HZO (Pc, No. 7), W–Mg defect pair (W_Hf–Mg_Hf), chemically ordered alloy, most stable configuration at every charge state by DD-r2SCAN (remark: its two charges lie on unlike sites or axes; not checked against measurements) → transition level above valence band (0/-1) 3.72 eV, pressure coefficient of the transition level's height above the valence band (0/-1) 4 meV/GPa, pressure coefficient of the transition level's depth below the conduction band (0/-1) 9 meV/GPa
amorphous In-Ga mixed oxide with a molar In-to-Ga ratio of 1:2, O atom (neighbours Ga at 1.84 Å (which has 4 O), Ga at 1.93 Å (5 O), Ga at 1.96 Å (3 O); 3.06 Å from the defect) at an O vacancy with one H 3.7 Å away (charge 0; as H on metal; the missing O was bonded to 3 Ga; the metals nearest to the vacant site are Ga at 1.8 Å, Ga at 1.9 Å, In at 2.7 Å, Ga at 2.9 Å and Ga at 3.8 Å) by LAK on r2SCAN geometries (remark: not checked against measurements; a learned potential made the glass; this form is never the stable one in HSE06) → isotropic ¹⁷O hyperfine coupling -67.0 MHz, principal ¹⁷O hyperfine value (smallest in size) -58.1 MHz, principal ¹⁷O hyperfine value (middle in size) -58.2 MHz, principal ¹⁷O hyperfine value (largest in size) -84.8 MHz
gaseous Cr(C6H6), name: (benzene)chromium by PBE0-D3(BJ)//ωB97X-D3(BJ) (remark: not checked against measurements) → vertical ionization energy 5.51 eV, adiabatic ionization energy 5.36 eV, vertical electron affinity -0.08 eV, adiabatic electron affinity (the anion is in loosely held pieces) 0.26 eV, anion vertical detachment energy (the anion is in loosely held pieces) 0.44 eV
Hf0.5Zr0.5O2 (polar orthorhombic, Pca2_1) with Mg on 3.12% of cation sites and O-site vacancies of which 1.56% of O sites are compensating and 1.56% uncompensated, fully relaxed, single Zr16Hf15MgO62 SQS by r2SCAN (remark: not checked against measurements) → Hill bulk modulus 198 GPa, Hill shear modulus 101 GPa
Al(N(CH3)2)F_ads → Al(N(CH3)2)_ads + F_ads on Ni2Al3(10-11) (Al termination) by rev-vdW-DF2 (remark: this method puts whole depositions too far uphill) → reaction energy (each species adsorbed separately) 0.09 eV
amorphous Si2N2O with NH2, OH and NH surface densities of 1.7, 3.4 and 3.4 nm⁻², respectively, etch step (*N)(*O)2SiF + HF(g) + H2O(g) → (*N)(*O)SiF2 + *OH + H2O(g) (HF breaking the Si-O back bond, with H2O as the proton's relay), Si with F at 1.59 Å, O at 1.62 and 1.62 Å and N at 1.70 Å in the initial state, 1.62 Å bond ruptured, 1.18 nm² per cell by r2SCAN+rVV10 (remark: this method missed its lab check on barriers; a higher saddle may lie on the way; a lower path may exist; its edge-sharing tetrahedra may be unusually reactive; one patch of a glass that a learned potential made; one site of one small amorphous model; the surface is metastable, as it has a lower form) → activation barrier (from the adsorbed state) 2.16 eV, transition-state energy (relative to the separated reactants) 0.60 eV, reverse barrier (from the adsorbed products) 1.47 eV
O-site N with added H close to the a-Al2O3/a-InGaZnO4 interface, 6.5 angstroms inside the InGaZnO4 (amorphous) from interface 1 by HSE06 (remark: one site in one model; includes a wider rearrangement of the stack; an unsure charge correction; its depth differs with its charge; the passivant doesn't stay bonded at the defect; not checked against measurements) → binding energy (positive if bound) relative to interstitial H 4.7 Å into the amorphous InGaZnO4 (Fermi level at the VBM of amorphous InGaZnO4) -0.95 eV, binding energy (positive if bound) relative to interstitial H 4.7 Å into the amorphous InGaZnO4 (Fermi level at mid-gap of amorphous InGaZnO4) -0.95 eV
amorphous Ga-Zn mixed oxide with a molar Ga-to-Zn ratio of 1:1, Ga atom (bonded to 4 O; 3.84 Å from the defect) at interstitial H (charge -1; as H on metal; nearest metals Zn at 1.6 Å, Zn at 1.8 Å, Ga at 2.9 Å, Zn at 3.2 Å and Zn at 3.3 Å) by r2SCAN (remark: not checked against measurements; a learned potential made the glass; usually not the lowest form at this charge; without the cell's charged background, about 0.2 eV higher per unit of positive charge; with the core hole its sign may differ) → initial-state Ga 1s binding-energy shift (relative to its element's mean in the defect-free film) -0.27 eV, initial-state Ga 1s binding-energy shift (relative to the same atom without the defect) -0.33 eV
an extra Ru atom in amorphous GeSe, mean over cells' lowest sites by PBEsol on r2SCAN geometries (remark: not checked against measurements; a learned potential made the glass; charge or spin leaves the guest in some cells; an electronic state is unsure) → transition level above valence band (0/-1) 0.61 eV
GeSe2 glass, one HF molecule, TS geometry at one supercell's bottleneck, centred 2.47 Å from the nearest atom of the empty host, with a closest H–Se contact of 2.36 Å by r2SCAN+rVV10 (remark: a learned potential made the glass; what the saddle joins is unconfirmed; the top is approximate, as no saddle converged) → Bader charge of the molecule -0.09 e, bond length in the molecule 0.949 Å, largest displacement of an atom of the glass 0.81 Å, strain energy of the glass 0.17 eV
zincblende gallium phosphide (F-43m, No. 216), O–O defect pair (O_P–O_P), charge +2, C2v symmetry, local vibrational mode: the 5th highest of 6 found about its light atoms, shared by the defect's O and O, in a phonon gap by r2SCAN (remark: its lab check passed, but had no case like this) → isotope shift of the harmonic wavenumber (¹⁸O in place of ¹⁶O at both of the defect's O) -11.9 cm-1
α-aluminum oxide (R-3c, No. 167), H–Zn defect pair (H_i–Zn_Al), charge +2, spin 1, about C1 symmetry, nucleus: H with 1 O at 0.99 Å, part of the defect, 2.93 Å from the atom with the most spin by PBEsol on HSE06 geometries → isotropic ¹H hyperfine coupling a -0.40 MHz, axial ¹H hyperfine coupling b (A∥ = a + 2b) 1.64 MHz, net spin on the atom (in its Voronoi cell) 0.001 electrons